Calculated properties

Calculations on hafnium tritelluride (HfTe3) (P21/m) (wavelength: 633, thickness: 10) with r2SCAN, from the optical spectrum yield a plasma frequency of the conduction electrons of 3.55 eV.
Calculations on Y5PdTe4 (Cmcm) with r2SCAN, from the optical spectrum yield a plasma frequency of the conduction electrons of 2.99 eV.
With PBEsol, from the optical spectrum, we obtain for Zr2Pd (I4/mcm) (wavelength: 633, thickness: 10) a plasma frequency of the conduction electrons of 3.25 eV.
Calculations on Hf4CuSi4 (C2/m) with r2SCAN, from the optical spectrum yield a plasma frequency of the conduction electrons of 3.35 eV.